| Compound | Symmetry | System | Theory | Remark | Result |
|---|---|---|---|---|---|
| YAl3N4 | Cm | As interstitial (As_i), ordered alloy | DD-RSH-CAM | this charge state isn't settled | distance from the As atom to its nearest neighbour, N (charge +3) 1.87 Å; distance from the As atom to its nearest neighbour, N (charge +1) 1.87 Å; distance from the As atom to its nearest neighbour, N (charge 0) 1.83 Å; distance from the As atom to its nearest neighbour, N (charge -2) 1.97 Å |
| ordered Ga0.125Al0.875N | Cm | As-for-Ga substitution (As_Ga), ordered alloy | DFT-HSE06 | - | distance from the As atom to its nearest neighbour, N (charge +2) 1.81 Å; displacement of the As atom from the lattice site (charge +2) 0.01 Å; distance from the As atom to its nearest neighbour, N (charge 0) 1.91 Å; displacement of the As atom from the lattice site (charge 0) 0.00 Å; distance from the As atom to its nearest neighbour, N (charge -2) 1.98 Å; displacement of the As atom from the lattice site (charge -2) 0.51 Å |